## β-cobalt(II) pyroarsenate (space group #12)
HLE16 results
calculated band gap: 0.0 eV

## MgNi4P2 (space group #166)
HSE12 results
calculated band gap: 0.0 eV

## Mn4AlSnC2 (space group P-6m2), (11-20) surface, 7.3 Å film
DFT-HSE06 results
remark: not the ground state
calculated band gap: 0.0 eV

## BaYTe2H (space group #123)
DFT-r2SCAN results
calculated band gap: 1.2 eV